Computed values

Crystal  Case  Method  Remark  Result
bare W(110)  reaction [C2H3O2]* + MoOF4 → F* + [C2H3O2]MoOF3* at a full inhibitor layer of acetic acid (bound by AcOH → C2H3O2* + ½ H2; 7.4 per nm²), 1.48 nm² cell, gas at 10 Pa  transition-state theory on r2SCAN+rVV10  not checked against measurements; a higher saddle may lie on the way; each molecule is taken to wait as the bound ion; from a constrained structure, not a true saddle; the adsorbed precursor is ionized, so this holds only at about one per cell; with estimated vibrations  log10 of the forward prefactor in s⁻¹ at 400 °C, with the adsorbed state as the initial state 10.7; log10 of the rate constant from the adsorbed state in s⁻¹ at 400 °C -8.5
methylated amorphous SiO₂ with 2.8 Si-CH₃/nm² and 1.4 OH/nm² (model of SiOCH)  reaction C-H* + RuO4 → C-(RuO4·H)* at a full inhibitor layer of pivalic acid (bound by tBuCOOH + OH* → C5H9O2* + H2O; 0.7 per nm²), cell footprint 1.45 nm², gas pressure set to 10 Pa  transition-state theory on r2SCAN+rVV10  not checked against measurements; one patch of a glass that a learned potential made; the slab may have a lower form; with estimated vibrations  log10 of the forward prefactor in s⁻¹ at 250 °C, with the adsorbed state as the initial state 11.7; log10 of the rate constant from the adsorbed state in s⁻¹ at 250 °C -1.9